- Sr₂CaSnN (space group P4/mmm, #123): r2SCAN+rVV10 width of the photon-energy range with hyperbolic dispersion 0.00 eV, mean imaginary dielectric constant ε₂ due to interband transitions at wavelengths of 800 to 2500 nm 9.6
- ZnNiPtO₄ (space group Imma, #74): r2SCAN+U me* 0.48 m_0
- Y₃Ir₂Ge₄ (space group C2/m, #12): r2SCAN meta-GGA colour parameter L* 73, redness (a*) 0.00, b* coordinate in CIELAB colour space 1, chroma C* 1
- SrCu₃Sn₄O₁₂ (space group Im-3, #204): r2SCAN meta-GGA VB effective density of states at 300 K 5.2e+20 per cm³, ΔE to next VB (same spin) 0.00 eV, ΔE to VB top of opposite spin 0.46 eV
- Pd₁₂Sn₃Bi (space group P4/mmm, #123): r2SCAN meta-GGA real part ε1 of the complex permittivity for 633 nm light -9.5, ε″(633 nm) 34
- Ti₂NbRh₅ (space group Pbam, #55): r2SCAN meta-GGA Ti-3d N(EF) per eV per Ti atom 0.34, Nb-4d N(EF) per eV per Nb atom 0.58, Rh-4d N(EF) per eV per Rh atom 0.29
- Y₃TeI₇ (space group P3m1, #156): r2SCAN+rVV10 ⟨q_Bader⟩(Y) 1.94 e, ⟨q_Bader⟩(Te) -1.12 e, ⟨q_Bader⟩(I) -0.67 e
- ordered Ga₀.₂₅Al₀.₇₅N (space group Pmn2₁, #31): r2SCAN meta-GGA me* 0.30 m_0